Calculated properties

Cu3AgBr4Cl4 in No. 12
functional: LDA
remark: doubtful
energy of mixing from AgBrCl and CuBrCl in the P2/m structure: 6.348 meV/atom